Simulation summary

According to HSE06, near-interface oxygen vacancy in a-Al2O3/a-InGaZnO4 (mixed Al/Ga/Zn coordination (1/1/1), 0.2 Å inside a-InGaZnO4 from interface 1) (remark: one site in one model; this method missed its lab check) has an a_iso (69Ga, atom with the most spin, q = +1) of 2011.7 MHz.

At the PBEsol level, polar orthorhombic (Pca21) HfO2 with Sr on 3.12% of the cation sites and compensating vacancies on 1.56% of the O sites (Hf31SrO63 SQS (one configuration), (001) film strained biaxially by +3%, collective polarization reversal, anions crossing the cation planes, Pbcm-mediated) (remark: the same calculation in r2SCAN+rVV10 missed its lab check; real films switch at far lower fields) shows an Ec,int from the path's maximum slope, forward direction of 16.9 MV/cm and a theoretical intrinsic coercivity from the steepest slope of the polarization-reversal path, backward of 16.8 MV/cm.

According to r2SCAN, an O atom (bonded to 3 In and 1 Zn; 2.76 Å from the defect) at interstitial H (charge -1; as H on metal; nearest metals Zn at 1.6 Å, In at 1.9 Å, Zn at 2.9 Å, In at 3.1 Å and Ga at 3.2 Å) in a-InGaZnO4 obtained at a quenching rate of 270 K ps⁻¹ (remark: such values missed their lab check; a learned potential made the glass; usually not the lowest form at this charge) has a nuclear quadrupole coupling constant C_Q of ¹⁷O of 1.20 MHz and an EFG asymmetry parameter η of 0.81.

According to B2GP-PLYP-D3(BJ)//ωB97X-D3(BJ), gaseous Mo(NMe2)2⁻ (quartet, anion of: bis(dimethylamido)molybdenum) (remark: spin-contaminated) has a sextet–quartet electronic energy gap, E(sextet) − E(quartet) of 0.39 eV.

At the r2SCAN molecular dynamics level, a recoiling N atom in Si3N4 (β-Si3N4 structure, off the threefold axes, bonded to 3 Si, 182-atom cell at 0 K, kicked about 3° off [0001], 34° from pointing at a bonded neighbour, on a line that passes 0.1 Å from the N atom 2.9 Å ahead, one trajectory after a recoil of 20.6 eV) shows an excess potential energy over the defect-free crystal at t = 2.73 fs of 3.81 eV, an excess potential energy over the defect-free crystal at t = 3.47 fs of 5.92 eV, an excess potential energy over the defect-free crystal at t = 5.14 fs of 9.30 eV, an excess potential energy over the defect-free crystal at t = 8.11 fs of 7.63 eV, an excess potential energy over the defect-free crystal at t = 12.48 fs of 11.36 eV and an excess potential energy over the defect-free crystal at t = 18.94 fs of 15.41 eV.

According to LAK on r2SCAN geometries, an O atom (bonded to 3 In and 1 Ga; 3.31 Å from the defect) at an O vacancy (charge 0; the missing O was bonded to 2 In and 2 Zn; nearest metals In at 1.8 Å, Zn at 2.0 Å, Zn at 2.1 Å, In at 2.4 Å and Zn at 3.2 Å) in non-crystalline In–Ga–Zn oxide with [In]:[Ga]:[Zn] = 3:1:1 (remark: such values missed their lab check; a learned potential made the glass) has a nuclear quadrupole coupling constant C_Q of ¹⁷O of -1.06 MHz.

According to HSE06-D3(BJ) on r2SCAN+rVV10 geometries, a parallel bilayer of H-WTe2 on H-MoTe2 in AbA AbA stacking (stacking notation starts at the bottom, capitals mark anions, common in-plane lattice imposed on the layers) (remark: not checked against measurements; sensitive to the layer spacing, which this method didn't relax) has a relative stacking energy (AbA BcB set to zero) of 178.63 meV per unit cell.

At the rev-vdW-DF2 level, the reaction CH3NCH* → CH3N* + CH* on N/Ti-terminated TiN(100) (remark: not checked against measurements) shows an energy of reaction with all species adsorbed separately of 1.22 eV.